First-principles data

Task: estimate the PET-OMat, by classical dynamics result for hexagonal Ga₂Gd [No. 191] (element: Ga, temperature: 1000, vacancies: 2).
Answer: log₁₀ of the gallium self-diffusion coefficient (or its upper limit) from molecular dynamics with a universal machine-learning potential at 1000 K with 2% of Ga sites vacant -6.88 cm²/s and activation energy of gallium self-diffusion with 2% vacancies on the gallium sublattice from molecular dynamics with a universal machine-learning interatomic potential 0.35 eV